Crystal; System; Method; Remark; Result
Si44O66 model of amorphous SiOₓ with x = 1.5; reaction Si-O + HCl → Si-Cl + H-O of one molecule with one Si-O bond, for a representative 1.63 Å Si–O bond, attacked Si coordinated by 3 O and 1 Si, leaving O by 2 Si, Si–O–Si angle 146°; r²SCAN+rVV10; "the glass is a bond-switching model; the attacked bond doesn't fully break"; ΔZPE of reaction (vs. free molecule + bare glass) 0.14 eV
hydroxylated anatase TiO2(001) with 4.7 terminal OH/nm²; "reaction O-Ti(NMe2)3* + O → O-Ti(NMe2)2(NMeCH2)* + OH (hydrogen abstraction by a radical; following O-H* + Ti(NMe2)4 → O-Ti(NMe2)3* + HNMe2; the grafted Ti is bonded to one O of the surface), periodic surface cell, 1.28 nm²"; r²SCAN+rVV10; "its electronic state is in doubt; the starting surface has a lower form"; zero-point vibrational energy (ZPVE) correction to the reaction energy between separated reactants and separated products -0.05 eV
Ge(111), with one H on each top Ge atom; etch step (*Ge)3GeF + HF(g) + NH3(g) → (*Ge)2GeF2 + *GeH + NH3(g) (HF breaking the Ge-Ge back bond, with NH3 as the proton's relay), 1.25 nm² cell; r²SCAN+rVV10; -; zero-point contribution to ΔE_rxn from separated reactants to separated products 0.00 eV
Ta3N5 with an amorphous structure; reaction Ta-N + CH3OH → Ta-OCH3 + H-N of one molecule with one Ta-N bond, one typical site with d(Ta–N) = 2.04 Å, CN(attacked Ta) = 6 N, CN(leaving N) = 4 Ta, ∠Ta–N–Ta = 99°, 112° and 127° to this bond; r²SCAN+rVV10; "a learned potential made the glass; other bonds change too; the molecule splits at another bond first; the attacked bond doesn't fully break"; ΔZPE of reaction (vs. free molecule + bare glass) 0.12 eV
β-Si3N4(0001) with 6.0 NH2 and 6.0 NH per nm²; "etch step (*N)2Si(OH)2 + H2O(g) + H2O(g) → (*N)Si(OH)3 + *NH + H2O(g) (H2O breaking the Si-N back bond, with a second H2O as the proton's relay; once the site has reacted with 1 H2O; the site also has a dative bond to *NH2), 1.50 nm² cell"; r²SCAN+rVV10; "includes the relief of any strain from the step before; other bonds change too"; zero-point contribution to ΔE_rxn from separated reactants to separated products 0.06 eV
(111)B-oriented InAs with a clean 2×2 surface; reaction Zn(CH3)2(g) → ZnCH3* + CH3* (dissociative adsorption) at two atoms of one trimer (bare As and bare As), periodic surface cell, 1.92 nm²; r²SCAN+rVV10; other bonds change too; ZPE contribution to the overall reaction energy, from the separated reactants to the product 0.07 eV
amorphous Si2N2O with 1.7 × 10¹⁴ NH2/cm², 3.4 × 10¹⁴ OH/cm² and 3.4 × 10¹⁴ NH/cm²; etch step (*N)(*O)2SiF + HF(g) + HF(g) → (*N)(*O)SiF2 + *OH + HF(g) (HF breaking the Si-O back bond, with a second HF as the proton's relay), reacting Si (pre-reaction bonds Si–F 1.59, Si–O 1.62/1.62, Si–N 1.70 Å), 1.62 Å bond broken, 1.18 nm² slab cell; r²SCAN+rVV10; "its edge-sharing tetrahedra may be unusually reactive; one patch of a glass that a learned potential made; one site of one small amorphous model; the surface is metastable, as it has a lower form"; zero-point contribution to ΔE_rxn from separated reactants to separated products 0.10 eV
La2Hf2O7 with an amorphous structure; reaction Hf-O + NH3 → Hf-NH2 + H-O of one molecule with one Hf-O bond, at one 1.99 Å bond picked for a low product, with the attacked Hf bonded to 5 O, and the leaving O to 2 Hf and 2 La at angles of 95°, 124° and 127° to the bond; r²SCAN+rVV10; "a learned potential made the glass; other bonds change too; the attacked bond doesn't fully break"; ΔZPE of reaction (vs. free molecule + bare glass) 0.07 eV